a-InGaZnO4 at a low density of 4.75 g/cm³, O atom (bonded to 1 In, 1 Ga and 1 Zn at 1.84 to 2.12 Å), undefected host, quenched structure no. 5
functional: LAK on r²SCAN geometries
remark: such values missed their lab check; a learned potential made the glass
C_Q (e²qQ/h) of ¹⁷O: 3.41 MHz

tetragonal strontium titanium oxide (space group I4/mcm, No. 140), vacancy–vacancy defect pair (Va_{O}–Va_{Sr}), charge +1, spin 1/2, on the O site with 4 Sr and 2 Ti at a mean 2.49 Å, about C1 symmetry, nucleus: Sr with 12 O at 2.64 to 2.96 Å, 2.94 Å from the atom with the most spin
functional: PBEsol on HSE06 geometries
remark: this charge is never the stable one; some of the distortion may be the host's own; the isotropic part lacks core polarization
isotropic HFC of ⁸⁷Sr: 1.32 MHz
b(⁸⁷Sr) (hyperfine convention A∥ = a + 2b): 0.05 MHz